{"formula": "Nb14WRh", "sg": "#65", "case": "neutral V_Nb (site 4 of 6), 32-atom supercell", "xc": "r2SCAN+SOC", "density of states within about 0.4 eV of the Fermi energy [states/eV per atom]": 1.096}
{"formula": "Sr3Ca2Al5Sn", "sg": "#187", "xc": "WC", "density of states within about 0.4 eV of the Fermi energy [states/eV per atom]": 0.452}
{"formula": "NbMoWSe6", "sg": "Cm", "xc": "rVV10", "density of states within about 0.4 eV of the Fermi energy [states/eV per atom]": 0.420, "energy of mixing ΔE_mix (reference states: NbMo2Se6 and NbW2Se6, both in space group Cm) [meV per atom]": -0.775}
{"formula": "YbNi2", "sg": "#227", "case": "neutral Ni_Yb, 24-atom simulation cell, Yb-rich chemical potentials", "xc": "GGA-PBEsol", "remark": "doubtful", "formation energy E_f [eV]": 2.09}
{"formula": "PtSSe", "sg": "#164", "case": "sheet, 2L", "xc": "optB88-vdW", "computed electronic band gap [eV]": 0.94}
{"formula": "BaAgSF", "sg": "P4/nmm", "case": "(100) surface, 4.2 Å film", "xc": "HSE06 hybrid DFT", "conduction band minimum below the vacuum level [eV]": 2.57}
{"formula": "Ti6WO12", "sg": "R-3", "case": "(10-11) surface, 11.3 Å film", "xc": "r2SCAN meta-GGA", "mean NN distance [angstrom]": 1.926, "film thickness (nucleus to nucleus) [angstrom]": 9.988, "separation of the closest pair of atoms [angstrom]": 1.777}
{"formula": "NiAs-type titanium(II) sulfide", "case": "(11-20) surface plane, film 14.4 angstroms in thickness", "xc": "AM05", "electron work function [eV]": 3.66}
{"formula": "MoPt4", "sg": "#87", "case": "(100) surface plane, film 12.4 angstroms in thickness", "xc": "HSE06 hybrid DFT", "computed electronic band gap [eV]": 0.00}
{"formula": "Ta5WMo4", "sg": "#123", "case": "(110) surface plane, film 6.8 angstroms in thickness", "xc": "HISS", "computed electronic band gap [eV]": 0.00}
{"formula": "yttrium diselenide", "sg": "#2", "xc": "GGA-PBEsol", "bulk elastic modulus [GPa]": 63}
{"formula": "RuPtAl2", "sg": "#123", "xc": "WC", "density of states within about 0.4 eV of the Fermi energy [states/eV per atom]": 0.199}
{"formula": "RbTlS", "sg": "#160", "case": "neutral H_i, relative to the pure elements, supercell of 36 atoms", "xc": "MACE-MPA-0 (machine-learned potential)", "formation energy E_f [eV]": 0.26}
{"formula": "AgCuAl2Se4", "sg": "#121", "xc": "GGA-PBEsol", "formation energy [eV per atom]": -0.56}
{"formula": "cobalt disulfide", "sg": "#205", "case": "(001) surface plane, film 5.4 angstroms in thickness", "xc": "GGA-PBEsol", "mean NN distance [angstrom]": 2.171, "film thickness (nucleus to nucleus) [angstrom]": 3.974, "separation of the closest pair of atoms [angstrom]": 2.158}
{"formula": "tungsten digermanide", "sg": "#139", "case": "Sn_W, 1 of 9 replaced", "xc": "HSE06 hybrid DFT", "density of states within about 0.4 eV of the Fermi energy [states/eV per atom]": 0.242}
{"formula": "Hf2CrMn3", "sg": "#166", "xc": "TM", "remark": "doubtful", "net spin moment [Bohr magnetons per atom]": 0.41}
{"formula": "CrIrGa2", "sg": "#225", "xc": "DFT-LDA", "net spin moment [Bohr magnetons per atom]": 0.73}
{"formula": "Nb2AuC", "sg": "#166", "case": "neutral Nb_i, 28-atom supercell", "xc": "r2SCAN meta-GGA", "density of states within about 0.4 eV of the Fermi energy [states/eV per atom]": 0.480}
{"formula": "SrLa7", "sg": "Immm", "case": "(100) surface, 7.4 Å film", "xc": "HSE06 hybrid DFT", "computed electronic band gap [eV]": 0.00}
{"formula": "Mg2CdO3", "sg": "#9", "case": "(010) surface plane, film 15.1 angstroms in thickness", "xc": "HISS", "valence band maximum below the vacuum level [eV]": 6.85}
{"formula": "KAlS2", "sg": "#15", "case": "(001) surface plane, film 5.1 angstroms in thickness", "xc": "HSE06 hybrid DFT", "remark": "doubtful: the cells may differ in a second way, such as a distortion that only some of them made, so their differences needn't come from the stated change", "computed electronic band gap [eV]": 3.83}
{"formula": "vanadyl molybdate", "sg": "#85", "case": "W_Mo, 1 of 4 replaced", "xc": "GGA-PBEsol", "remark": "doubtful", "total spin moment per cell [μB]": 2.146}
{"formula": "Cu2Cr3TaS8", "sg": "#10", "case": "Cd_Cu, 1 of 4 replaced", "xc": "PET-OMat-S (machine-learned potential)", "remark": "not the ground state", "substitution energy E_sub [eV]": -0.21}